Calculated properties

Ti3Se4 (space group C2/m), (001) surface, ending in half a plane of Se over half a plane of Ti, half a plane of Se and Ti
functional: r2SCAN meta-GGA
Δz of surface Se (positive away from the slab center): -0.05 Å

GdCu₂Si₂ (001) surface (space group I4/mmm), terminated by half a plane of Gd, with Si beneath
functional: r2SCAN meta-GGA
Δz of surface Gd (positive away from the slab center): -0.34 Å

Au (110) surface (space group Fm3̄m), terminated by half a plane of Au, with Au beneath
functional: r2SCAN meta-GGA
Δz of surface Au (positive away from the slab center): -0.29 Å

alpha-quartz-type GaAsO₄ (011̄2) surface (space group P3₁21), O-terminated, with O beneath
functional: r2SCAN meta-GGA
Δz of surface O (positive away from the slab center): -0.90 Å

RhO2 (space group P42/mnm), (101) surface, ending in O over Rh
functional: r2SCAN meta-GGA
Δz of surface O (positive away from the slab center): -0.07 Å

HfPd (111) surface (space group Pm3̄m), terminated by half a plane of Hf, with Pd beneath
functional: r2SCAN meta-GGA
Δz of surface Hf (positive away from the slab center): -0.23 Å

BaGd2O4 (space group Pnma), (100) surface, ending in half a plane of Ba over O
functional: r2SCAN meta-GGA
Δz of surface Ba (positive away from the slab center): -0.13 Å

MoB₃ (101̄1) surface (space group R3̄m), terminated by 2 B, with Mo, 2 B and Mo beneath
functional: r2SCAN meta-GGA
Δz of surface B (positive away from the slab center): -0.03 Å